Simulation summary

crystal, space group, case, method, substitution energy [eV]
Zr3Hf4C7, #8, "B-on-C substitution (site 4 of 7), 1 in 21", DFT (r2SCAN), 1.3